Calculated properties

PBEsol+DMFT run on KCrO2 (space group P63/mmc), (11-20) surface, 6.1 Å film (remark: not the ground state) finished: largest local d moment surviving at long times in the paramagnet = 2.912 Bohr magnetons, maximum short-time (τ = 0) d-shell moment = 3.052 Bohr magnetons
PBEsol+DMFT run on Mn5Co6Si (space group Immm) finished: largest local d moment surviving at long times in the paramagnet = 3.322 Bohr magnetons, maximum short-time (τ = 0) d-shell moment = 3.530 Bohr magnetons
PBEsol+DMFT run on Ta2Rh2In intermetallic (space group I4/mmm) finished: largest local d moment surviving at long times in the paramagnet = 0.097 Bohr magnetons, maximum short-time (τ = 0) d-shell moment = 1.215 Bohr magnetons, quasiparticle mass enhancement = 1.083
PBEsol+DMFT run on Mn2As (manganese arsenide), (110)-oriented film, about 8 Å thick, with Cu for the outermost Mn finished: largest local d moment surviving at long times in the paramagnet = 3.127 Bohr magnetons, maximum short-time (τ = 0) d-shell moment = 3.383 Bohr magnetons
PBEsol+DMFT run on B2 CoFe (space group Pm-3m) finished: largest local d moment surviving at long times in the paramagnet = 2.410 Bohr magnetons, maximum short-time (τ = 0) d-shell moment = 2.677 Bohr magnetons
PBEsol+DMFT run on L12 TiIr3 (space group Pm-3m) finished: largest local d moment surviving at long times in the paramagnet = 0.060 Bohr magnetons, maximum short-time (τ = 0) d-shell moment = 1.565 Bohr magnetons, quasiparticle mass enhancement = 1.015
PBEsol+DMFT run on Ta4CoP (tantalum cobalt phosphide) (space group P4/mcc) finished: largest local d moment surviving at long times in the paramagnet = 0.086 Bohr magnetons, maximum short-time (τ = 0) d-shell moment = 1.448 Bohr magnetons
PBEsol+DMFT run on FeCo3Ni3 intermetallic (space group P6_3/m) finished: largest local d moment surviving at long times in the paramagnet = 2.369 Bohr magnetons, maximum short-time (τ = 0) d-shell moment = 2.664 Bohr magnetons
PBEsol+DMFT run on Fe2Al intermetallic (space group P-3m1), (0001) surface, 10.2 Å film finished: largest local d moment surviving at long times in the paramagnet = 2.308 Bohr magnetons, maximum short-time (τ = 0) d-shell moment = 2.540 Bohr magnetons
PBEsol+DMFT run on MnPdAl2 intermetallic (space group P4/mmm), neutral antisite Al on the Mn sublattice (Al_Mn), 32-atom cell finished: largest local d moment surviving at long times in the paramagnet = 2.449 Bohr magnetons, maximum short-time (τ = 0) d-shell moment = 2.904 Bohr magnetons
PBEsol+DMFT run on PdNi3 intermetallic (space group P4/mmm), (110) surface, 3.6 Å film finished: largest local d moment surviving at long times in the paramagnet = 0.773 Bohr magnetons, maximum short-time (τ = 0) d-shell moment = 1.042 Bohr magnetons, quasiparticle mass enhancement = 7.121
PBEsol+DMFT run on FeZn intermetallic (space group P4/mmm) finished: largest local d moment surviving at long times in the paramagnet = 1.865 Bohr magnetons, maximum short-time (τ = 0) d-shell moment = 2.305 Bohr magnetons
PBEsol+DMFT run on IrMoO5 (space group Amm2) finished: largest local d moment surviving at long times in the paramagnet = 0.032 Bohr magnetons, maximum short-time (τ = 0) d-shell moment = 1.583 Bohr magnetons
PBEsol+DMFT run on Mg2CoWO6 (space group R3) finished: largest local d moment surviving at long times in the paramagnet = 2.839 Bohr magnetons, maximum short-time (τ = 0) d-shell moment = 2.870 Bohr magnetons
PBEsol+DMFT run on Co, (0001)-oriented film, about 10 Å thick, with Fe for the outermost Co finished: largest local d moment surviving at long times in the paramagnet = 1.935 Bohr magnetons, maximum short-time (τ = 0) d-shell moment = 2.475 Bohr magnetons, quasiparticle mass enhancement = 2.854
PBEsol+DMFT run on BiCrO3 (bismuth chromium oxide) (space group Pnma), Si-for-Bi substitution (Si_Bi), 1 in 8 (remark: not the ground state) finished: largest local d moment surviving at long times in the paramagnet = 2.912 Bohr magnetons, maximum short-time (τ = 0) d-shell moment = 3.051 Bohr magnetons
PBEsol+DMFT run on wolframite-type VFeO4 (space group P2/c), neutral Fe-site vacancy (v_Fe), 24-atom cell (remark: not the ground state) finished: largest local d moment surviving at long times in the paramagnet = 4.587 Bohr magnetons, maximum short-time (τ = 0) d-shell moment = 4.630 Bohr magnetons
PBEsol+DMFT run on B2 CoSi, Nb-for-Co substitution (Nb_Co), 25% Nb finished: largest local d moment surviving at long times in the paramagnet = 0.168 Bohr magnetons, maximum short-time (τ = 0) d-shell moment = 1.667 Bohr magnetons
PBEsol+DMFT run on scheelite HfGeO4, Cu-for-Ge substitution (Cu_Ge), 1 in 4 finished: largest local d moment surviving at long times in the paramagnet = 0.324 Bohr magnetons, maximum short-time (τ = 0) d-shell moment = 0.937 Bohr magnetons
PBEsol+DMFT run on FePt4Ni7 intermetallic (space group P-1) finished: largest local d moment surviving at long times in the paramagnet = 2.714 Bohr magnetons, maximum short-time (τ = 0) d-shell moment = 2.906 Bohr magnetons
PBEsol+DMFT run on RuInI6 (ruthenium indium iodide) (space group C2), two-dimensional crystal, 2 layers finished: largest local d moment surviving at long times in the paramagnet = 0.868 Bohr magnetons, maximum short-time (τ = 0) d-shell moment = 1.523 Bohr magnetons
PBEsol+DMFT run on TeO3 (space group R-3c), Cr-for-Te substitution (Cr_Te), 1 in 8 finished: largest local d moment surviving at long times in the paramagnet = 0.000 Bohr magnetons, maximum short-time (τ = 0) d-shell moment = 1.742 Bohr magnetons
PBEsol+DMFT run on MnFe8 intermetallic (space group I4/mmm), (110) surface, 5.9 Å film finished: largest local d moment surviving at long times in the paramagnet = 2.111 Bohr magnetons, maximum short-time (τ = 0) d-shell moment = 2.588 Bohr magnetons
PBEsol+DMFT run on LaCuZnGa2 intermetallic (space group I-4m2), Ni-for-Cu substitution (Ni_Cu), 1 in 5 finished: largest local d moment surviving at long times in the paramagnet = 0.081 Bohr magnetons, maximum short-time (τ = 0) d-shell moment = 0.999 Bohr magnetons